Simulation summary

PET-OMAD-S (machine-learned potential) gives Pd4PtAg3 (Pm) a speed of sound (shear waves, polycrystal) of 2.029 km/s and an elastic-constant Debye temperature TD of 273.8 K.